[r2SCAN meta-GGA] Ti5Si3 [P6_3/mcm], helium trapped by the titanium vacancy, the lowest of the inequivalent Ti sites (remark: not checked against measurements): log10 of the vacancies per host atom needed to trap half of the He (100 °C) = -12.3, log10 of the vacancies per host atom needed to trap half of the He (400 °C) = -7.2, log10 of the vacancies per host atom needed to trap half of the He (800 °C) = -4.8